First-principles data

Crystal; Symmetry; measured; Functional; Result
Mn3TeCl10; #34; -; r2SCAN+rVV10; "crystallographic density Dx 3.25 g/cm3; energy above the convex hull of competing phases 49 meV/atom; cohesive energy 3.17 eV/atom"
Cu5MoO4; P-1; -; DFT (r2SCAN); "crystallographic density Dx 7.04 g/cm3; energy above the convex hull of competing phases 33 meV/atom; cohesive energy 4.60 eV/atom; DOS at the Fermi level 0.15 per eV per atom"
zirconium titanate; #29; ZrTiO4 (orthorhombic, Pbcn): density 5.15 g/cm³ (theoretical density from unit cell); DFT (r2SCAN); "crystallographic density Dx 5.15 g/cm3; energy above the convex hull of competing phases 8 meV/atom; cohesive energy 7.15 eV/atom"
antiperovskite Rb3AuO; Pm-3m; -; DFT (r2SCAN); "crystallographic density Dx 4.66 g/cm3; cohesive energy 2.45 eV/atom"
YMo; #14; -; DFT (r2SCAN); "crystallographic density Dx 6.51 g/cm3; energy above the convex hull of competing phases 96 meV/atom; cohesive energy 4.78 eV/atom; DOS at the Fermi level 0.84 per eV per atom"
VMn3C; #123; -; DFT (r2SCAN); "crystallographic density Dx 6.13 g/cm3; energy above the convex hull of competing phases 84 meV/atom; cohesive energy 4.57 eV/atom; DOS at the Fermi level 0.44 per eV per atom"
W26S53; #1; -; r2SCAN+D4; "crystallographic density Dx 7.19 g/cm3; energy above the convex hull of competing phases 26 meV/atom"
ruthenium(VI) oxide; #14; -; r2SCAN+rVV10; "crystallographic density Dx 5.77 g/cm3; energy above the convex hull of competing phases 130 meV/atom; cohesive energy 4.63 eV/atom; DOS at the Fermi level 0.43 per eV per atom"
Co5Ir2Ga; #65; -; DFT (r2SCAN); "crystallographic density Dx 12.43 g/cm3; energy above the convex hull of competing phases 67 meV/atom; cohesive energy 5.13 eV/atom; DOS at the Fermi level 0.72 per eV per atom"
CoPd2Au6Cd9; #12; -; DFT (r2SCAN); "crystallographic density Dx 12.55 g/cm3; energy above the convex hull of competing phases 57 meV/atom; cohesive energy 2.60 eV/atom; DOS at the Fermi level 0.29 per eV per atom"
fluorite calcium difluoride; -; density 3.18 g/cm³ (CaF2 type), cohesive energy 1548 kJ/mol (298 K, enthalpy of atomization at 25 C); DFT (r2SCAN); "crystallographic density Dx 3.22 g/cm3; energy above the convex hull of competing phases -1359 meV/atom; cohesive energy 5.53 eV/atom"
Y5N4; #166; -; DFT (r2SCAN); "crystallographic density Dx 5.54 g/cm3; energy above the convex hull of competing phases 9 meV/atom; cohesive energy 6.15 eV/atom; DOS at the Fermi level 0.17 per eV per atom"
Ca3Ag4Au3; #11; -; DFT (r2SCAN); "crystallographic density Dx 8.67 g/cm3; energy above the convex hull of competing phases 15 meV/atom; cohesive energy 3.31 eV/atom; DOS at the Fermi level 0.36 per eV per atom"
Na4CdOF4; #129; -; DFT (r2SCAN); "crystallographic density Dx 4.00 g/cm3; energy above the convex hull of competing phases 16 meV/atom; cohesive energy 3.77 eV/atom"
Mn3Ir2Al; Fd-3m; -; DFT (r2SCAN); "crystallographic density Dx 10.35 g/cm3; energy above the convex hull of competing phases 96 meV/atom; cohesive energy 5.08 eV/atom; DOS at the Fermi level 0.39 per eV per atom"
Ta3B; #47; -; DFT (r2SCAN); "crystallographic density Dx 15.66 g/cm3; energy above the convex hull of competing phases 27 meV/atom; cohesive energy 7.95 eV/atom; DOS at the Fermi level 0.65 per eV per atom"
Fe3Co5; #123; -; DFT (r2SCAN); "crystallographic density Dx 8.49 g/cm3; energy above the convex hull of competing phases 17 meV/atom; cohesive energy 4.85 eV/atom; DOS at the Fermi level 0.76 per eV per atom"
Sr2YAlO5; #123; -; DFT (r2SCAN); "crystallographic density Dx 5.20 g/cm3; energy above the convex hull of competing phases 78 meV/atom; cohesive energy 6.14 eV/atom"
Ga2AlAs3; #9; -; DFT (r2SCAN); "crystallographic density Dx 4.75 g/cm3; energy above the convex hull of competing phases 3 meV/atom; cohesive energy 3.49 eV/atom"
GeIr2O7; #52; -; r2SCAN+rVV10; "crystallographic density Dx 9.38 g/cm3; energy above the convex hull of competing phases 81 meV/atom; cohesive energy 5.01 eV/atom; DOS at the Fermi level 0.18 per eV per atom"
Pb2TiO6; #13; -; r2SCAN+rVV10; "crystallographic density Dx 8.35 g/cm3; energy above the convex hull of competing phases 48 meV/atom; cohesive energy 4.90 eV/atom"
strontium dioxide; #71; SrO2 (tetragonal, I4/mmm): density 4.78 g/cm³ (298 K); DFT (r2SCAN); "crystallographic density Dx 4.36 g/cm3; energy above the convex hull of competing phases 23 meV/atom; cohesive energy 4.57 eV/atom"
Au2AgGa; #1; -; DFT (r2SCAN); "crystallographic density Dx 13.42 g/cm3; energy above the convex hull of competing phases 20 meV/atom; cohesive energy 3.27 eV/atom; DOS at the Fermi level 0.25 per eV per atom"
YAgOTe; P4/nmm; -; DFT (r2SCAN); "crystallographic density Dx 6.92 g/cm3; energy above the convex hull of competing phases 36 meV/atom; cohesive energy 5.06 eV/atom"
LiFeSe2; I-42d; -; r2SCAN+rVV10; "crystallographic density Dx 4.05 g/cm3; energy above the convex hull of competing phases 3 meV/atom; cohesive energy 3.75 eV/atom"
MnI2Cl8; #86; -; r2SCAN+U+rVV10; "crystallographic density Dx 2.95 g/cm3; energy above the convex hull of competing phases 88 meV/atom"
VZnC; #11; -; DFT (r2SCAN); "crystallographic density Dx 6.51 g/cm3; energy above the convex hull of competing phases 77 meV/atom; cohesive energy 4.91 eV/atom; DOS at the Fermi level 0.45 per eV per atom"
Ni2Pd16B3; #12; -; DFT (r2SCAN); "crystallographic density Dx 10.71 g/cm3; energy above the convex hull of competing phases 44 meV/atom; cohesive energy 4.60 eV/atom; DOS at the Fermi level 0.42 per eV per atom"
ScRuMoO6; Pc; -; DFT (r2SCAN); "crystallographic density Dx 5.58 g/cm3; energy above the convex hull of competing phases 59 meV/atom; cohesive energy 5.94 eV/atom"
HfGe3; #63; -; DFT (r2SCAN); "crystallographic density Dx 8.46 g/cm3; energy above the convex hull of competing phases 153 meV/atom; cohesive energy 4.71 eV/atom; DOS at the Fermi level 0.33 per eV per atom"
BiAl3Te6; #2; -; r2SCAN+rVV10; "crystallographic density Dx 5.23 g/cm3; energy above the convex hull of competing phases 55 meV/atom; cohesive energy 3.29 eV/atom"
MgW2O6; #15; -; r2SCAN+U; "crystallographic density Dx 8.29 g/cm3; energy above the convex hull of competing phases 107 meV/atom"